First-principles data

| Compound | Symmetry | Case | Functional | Remark | Result |
|---|---|---|---|---|---|
| clean TiN(100) | - | reacted GaCl3 (split into ClGa (on Ti) and 2 × Cl (on Ti)), adsorption density 0.86 nm⁻² | r2SCAN on r2SCAN+rVV10 geometries | other products may be lower | work function with the adsorbate present 4.18 eV |
| non-crystalline In-Zn oxide of metal composition In:Zn = 1:2 | - | Zn atom (with a share of the trapped electrons; neighbours O at 1.99, 2.00 and 2.44 Å; nearest metal Zn at 2.41 Å; 1.46 Å from the defect) at an O vacancy with one H 2.9 Å away (charge -1; as H on metal; the missing O was bonded to 1 In and 3 Zn; the metals nearest to the vacant site are Zn at 1.5 Å, Zn at 1.6 Å, Zn at 1.9 Å, In at 2.7 Å and In at 2.9 Å) | r2SCAN | a learned potential made the glass; metals trap two of the electrons, and in HSE06 such forms are almost never as stable as charge +1 | excess s-electron population in the atomic sphere over that of the same atom in the absence of the defect 0.11 |
| tetragonal (P42/nmc) HfO2 with Sr on 3.12% of the cation sites, compensating vacancies on 1.56% of the O sites and uncompensated vacancies on 3.12% of the O sites | - | stress-free, one quasi-random Hf31SrO61 cell | HSE06 | the same calculation in r2SCAN+rVV10 missed its lab check; the tetragonal cell is distorted, and is tetragonal only on average | mean static k value at fixed strain 28.8; minimum principal value of the static relative permittivity tensor at fixed strain 21.2; middle principal static relative permittivity at fixed strain 28.5; largest eigenvalue of the static dielectric tensor at fixed strain 36.8 |
| zinc-blende GaP | F-43m | Mg on Ga's site, in its lowest form at each charge | HSE06 | not checked against measurements | relaxation volume at charge -1, Fermi level at the top of the valence band 6.8 Å3; relaxation volume in charge state -1 with the Fermi level at the conduction band minimum 10.0 Å3; strain derivative of the defect formation energy, dE_f/dε, for biaxial tension in the (001) plane, q = -1, EF at the VBM -42 meV/%; dE^f/dε under [110] uniaxial tension, charge state -1, EF = EV -21 meV/% |
| intermediate 1 for oxidative attack of H2O2 on the Ge-Si bond of Ge(SiH3)2(OH)-SiH3 (SiGe model cluster) in aqueous solution | - | 3 further explicit waters, etchant at 1 mol/L, multistep oxidation; at this point: with the bond whole | B3LYP-D4/C-PCM | - | length of the Ge–Si bond to the leaving group 2.406 Å |
| AlAs (aluminum arsenide) | F-43m, cubic | uniaxial deformation normal to the (110) planes, Poisson effect suppressed | r2SCAN | not checked against measurements | ideal strength under uniaxial strain (first maximum of the true stress) 16.9 GPa; engineering strain corresponding to the ideal tensile strength 27 %; ideal strength σ_max normalised to the longitudinal elastic modulus 0.117 |
| amorphous SiO2 surface bearing 4.1 OH groups per nm² | - | reaction O-H* + O-POCl2* → (O)2POCl* + HCl (later ligand exchange; following O-H* + POCl3 → O-POCl2* + HCl; the grafted P is bonded to one O of the surface), 1.45 nm² slab cell | ωB97M-V//r2SCAN+rVV10 with a CCSD(T) cluster correction | not checked against measurements; one patch of a glass that a learned potential made | reaction energy to the separated products 0.14 eV; energy change of reaction up to the adsorbed products -0.09 eV; E_des of the gaseous product 0.24 eV |
| non-crystalline In-Zn oxide of metal composition In:Zn = 1:5 | - | Zn atom (neighbours O at 1.95, 1.95, 1.98 and 2.17 Å; nearest metal Zn at 2.86 Å; 2.96 Å from the defect) at interstitial H (charge +1; as a hydroxyl; nearest metals Zn at 2.4 Å, Zn at 2.5 Å, Zn at 2.5 Å, Zn at 2.6 Å and In at 2.7 Å) | LAK ΔSCF on r2SCAN geometries | not checked against measurements; a learned potential made the glass; without the cell's charged background, about 0.2 eV higher per unit of positive charge | EB(Zn 2p) − ⟨EB(Zn 2p, defect-free film)⟩ -0.08 eV |
| vacancy-compensated Al-doped zinc-blende ZnO (Al on 8.33% and vacancies on 4.17% of cation sites) | - | no applied stress, one SQS realization with cell contents Zn42Al4O48 | r2SCAN | not checked against measurements | energy relative to the wurtzite-type (B4) structure 22.6 meV per formula unit |
| non-crystalline In-Zn oxide of metal composition In:Zn = 2:1 | - | O atom (bonded to 3 In and 1 Zn at 1.94 to 2.23 Å), undefected host, quenched structure no. 5 | HSE06 on r2SCAN geometries | such values missed their lab check; a learned potential made the glass | electric quadrupole coupling constant C_Q of the O-17 nucleus -1.54 MHz |
| InP (indium(III) phosphide) | - | Ru incorporated on the In sublattice (RuIn), total spin moment of 0 μB in the +1 charge state and 1 μB in the 0 charge state | DD-r2SCAN | - | configuration coordinate displacement ΔQ for the +1/0 transition 2.44 amu^½ Å; largest atomic displacement between the +1 and 0 charge states 0.13 Å |
| Ag (elemental silver) | Fm-3m, cubic | tensile axis ∥ [100], all other σij = 0 | RPBE | past the first instability in r2SCAN | true stress at 27.5% tensile strain 9.89 GPa; true stress at 30% tensile strain 10.1 GPa; true stress at 32.5% tensile strain 10.2 GPa; true stress at 35% tensile strain 10.1 GPa; true stress at 37.5% tensile strain 9.99 GPa |
| amorphous Ga2O3 | - | Ga atom (bonded to 4 O; 3.36 Å from the defect) at an O vacancy holding one H (charge +1; as H on metal; the missing O was bonded to 3 Ga; nearest metals Ga at 1.9 Å, Ga at 1.9 Å, Ga at 2.2 Å, Ga at 3.2 Å and Ga at 3.4 Å) | r2SCAN | not checked against measurements; a learned potential made the glass; without the cell's charged background, about 0.2 eV higher per unit of positive charge; with the core hole its sign may differ | initial-state Ga 1s core-level binding energy shift relative to the Ga average in the defect-free film 0.44 eV; initial-state Ga 1s core-level binding energy shift relative to the same atom in the defect-free structure 0.28 eV |
| wurtzite AlN | P63mc | Ru on Al's site, charge -1, spin 1, about C3v symmetry, nucleus: Al with 4 N at 1.88 to 1.90 Å, 5.41 Å from the atom with the most spin, mean of 3 alike | HSE06 | the ground state is unsure; the isotropic part lacks core polarization | principal ²⁷Al hyperfine coupling of smallest magnitude 0.78 MHz; intermediate-magnitude principal value of the ²⁷Al hyperfine tensor 0.78 MHz; largest-magnitude principal value of the ²⁷Al hyperfine tensor 1.24 MHz |
| amorphous 10:1:1 indium-gallium-zinc oxide | - | O atom (neighbours In at 2.13 Å (which has 4 O), In at 2.21 Å (5 O), In at 2.38 Å (6 O), In at 2.40 Å (5 O); 2.5 Å from the defect) at an O vacancy (charge +2; the missing O was bonded to 4 In; nearest metals In at 2.3 Å, In at 2.5 Å, In at 2.5 Å, In at 3.1 Å and In at 3.6 Å) | LAK on r2SCAN geometries | such values missed their lab check; a learned potential made the glass; the sign means little, as η is near 1 | electric quadrupole coupling constant C_Q of the O-17 nucleus -1.36 MHz; quadrupole asymmetry parameter η 0.87 |
| molybdite (molybdenum(VI) oxide) | - | Ar interstitial defect (Ar_i) | DD-RSH-CAM | a lower state may be missing; the carriers may be the host's own; a charge may not be stable; the guest may have taken a host atom's site; a further charge may be stable; this method missed its lab check | minimum stable charge q_min -1 e |
| rocksalt lead(II) selenide | Fm-3m, cubic | Ru interstitial defect (Ru_i) | r2SCAN+rVV10 | this charge state isn't settled | Bader charge of the Ru atom in charge state +3 0.34 e; Bader charge of the Ru atom in charge state +2 0.27 e; Bader charge of the Ru atom in charge state +1 0.21 e |
| amorphous In-Ga-Zn oxide (In:Ga:Zn = 4:1:1) | - | In atom (bonded to 5 O; 2.89 Å from the defect) at an O vacancy holding two H (charge 0; as two H on metals; the missing O was bonded to 3 In; nearest metals In at 2.1 Å, In at 2.2 Å, In at 2.2 Å, In at 3.0 Å and In at 3.4 Å) | r2SCAN | such values missed their lab check, which had only other elements; a learned potential made the glass | ¹¹⁵In quadrupolar coupling constant C_Q -146 MHz; quadrupole asymmetry parameter η 0.82 |
| quartz-type germania | - | Ni interstitial defect (Ni_i) | r2SCAN with HSE06 band edges | a lower state may be missing; an unsure finite-size correction; such peaks were too low in GaN | emission maximum assuming radiative hole capture by a center of charge +1 1.70 eV |
| Nb(CH3O)5 + HI → Nb(CH3O)4I + CH3OH (gas-phase protonolysis) | - | - | ωB97X-D3(BJ) | - | S(products) − S(reactants) at 298 K and 1 bar 9.3 J/(mol K); ΔZPE of reaction 14.1 kJ/mol |
| non-crystalline Ga-Zn oxide of metal composition Ga:Zn = 1:1 | - | Ga atom (bonded to 4 O; 3.50 Å from the defect) at an O vacancy with one H 2.2 Å away (charge -1; as H on metal; the missing O was bonded to 1 Ga and 3 Zn; the metals nearest to the vacant site are Ga at 1.5 Å, Zn at 1.7 Å, Zn at 1.8 Å, Zn at 2.0 Å and Ga at 3.3 Å) | r2SCAN | such values missed their lab check; a learned potential made the glass; metals trap two of the electrons | ⁷¹Ga C_Q 13.3 MHz; quadrupole asymmetry parameter η 0.50 |
| the reaction CH2CHCCH* → CH2CHCC* + H* on Si/Ti-terminated C54-TiSi2(131) (axes a < b < c) | - | - | r2SCAN+rVV10//rev-vdW-DF2 | not checked against measurements | ΔEr (each adsorbed species calculated separately) 0.35 eV |
| O-deficient, La-doped monoclinic ZrO2 (P21/c), 6.25% of cation sites holding La and 1.56% of O sites empty for charge neutrality | - | Zr30La2O63 SQS supercell, one configuration, matched to the polar phase's (001) plane at -2% biaxial strain, own lowest-energy orientation | LDA | not checked against measurements | ΔE relative to the polar Pca2_1 film -2.0 meV per formula unit |
| m-zirconium dioxide | - | Mg incorporated on the Zr sublattice (MgZr), total spin moment of 1 μB in the +1 charge state and 0 μB in the 0 charge state | r2SCAN | the same atoms are lower as another defect; from an extrapolated curve; such values missed their lab check | lattice relaxation energy in charge state +1, starting from the relaxed structure of charge state 0 0.82 eV; mean number of phonons emitted (Huang–Rhys factor) on relaxing in charge state +1 from the charge 0 geometry 21 |
| Ru(dmbd)(CO)3 adsorbed on Ru(0001) precovered with 3.8 CO per nm² | - | 1.59 nm² cell, dmbd: 2,3-dimethylbutadiene | rev-vdW-DF2 | a ligand is bound by another atom than usual; an adsorbed state may be short-lived | shortest Ru(adsorbate)–Ru(surface) bond length 2.58 Å; minimum adsorbate–surface C–Ru distance 1.96 Å; minimum adsorbate–surface H–Ru distance 1.99 Å; longest Ru-C bond length in the adsorbate 2.53 Å; longest carbon-carbon bond length in the adsorbate 1.51 Å; C–H bond length in the adsorbate 1.15 Å |
| bare Cu(110) surface | - | ordered monolayer of the amine C8H19N (R-NH2 → RNH2*, R = octyl), molecules packed at 3.72 per nm², 1 to a cell | rev-vdW-DF2 | not checked against measurements; a thicker slab binds a little more weakly | SAM formation energy per molecule vs the unfunctionalized surface and gas-phase precursor (negative if exothermic) -1.47 eV; area-normalized reaction energy with respect to the uncoated substrate and the vapor (negative values favorable) -5.5 eV/nm² |
| V_O–H complex near the Ge(001)/GeO2 interface | - | 0.4 Å from interface 1 on the amorphous GeO2 side | HISS | one site in one model; not checked against measurements | energy released on binding a free H atom, with the defect in charge state +1 both before and after 3.20 eV; dissociation energy to release a free H atom with the Fermi level at the VBM of Ge (positive if bound) 2.99 eV; energy required to remove H as a free atom with EF at the center of the Ge bandgap 2.53 eV |
| Cd-substituted perovskite CaTiO3 (1 Cd on Ca sites per 8 formula units) | - | zero-stress equilibrium, Pm structure | DD-PBE0 on r2SCAN+rVV10 geometries | not checked against measurements | calculated band gap Eg 3.92 eV |
| cubic Y2O3 | Ia-3 | Sb on Y's site, on the Y site with 6 O neighbours at a mean 2.28 Å, net spin 0 μB at charge -2 and 1 μB at charge -3 | HSE06 | it has rearranged away from the named sites; one charge is never the lowest (negative U); one vibration describes it poorly; such barriers missed their lab check, and real ones can be far lower | classical electron trapping barrier from configuration-coordinate potential energy curves, defect charge -2 before capture 0.49 eV |
| HfN (hafnium mononitride) | Fm-3m, cubic | Fe incorporated on the Hf sublattice (FeHf) | optB86b-vdW on r2SCAN geometries | not checked against measurements | heat of solution of iron (references: bulk Fe and bulk Hf) 3.26 eV |
| P substituting for Co at the Σ3 (112)[1-10] symmetric tilt grain boundary in fluorite CoSi2 | - | 0.96 solute atoms per nm² | r2SCAN + Landauer transport | this method missed its lab check on pure metals' clean boundaries; may not be converged | added area-specific resistance vs. the undoped boundary -0.32 fΩ m²; ASR (area-specific resistance) 1.38 fΩ m²; mean reflection coefficient for electrons 52.9 %; Landauer conductance per unit cross-sectional area 0.3823 ×10¹⁵ S/m² |
| monoclinic hafnia | - | F–Mg complex (FO–MgHf), charge 0, spin 1/2, on the O site with 3 Hf at a mean 2.08 Å, about C1 symmetry, nucleus: O with 3 Hf at 2.03 to 2.16 Å, 2.88 Å from the atom with the most spin | DD-PBE0 on HSE06 geometries | this charge is never the stable one | isotropic part of the ¹⁷O hyperfine tensor -4.60 MHz; anisotropic part b of the ¹⁷O hyperfine interaction (A∥ = a_iso + 2b) -5.57 MHz; electric quadrupole interaction constant eQV_zz/h of O-17 -0.99 MHz; N↑ − N↓ in the atom's Voronoi cell 0.030 electrons |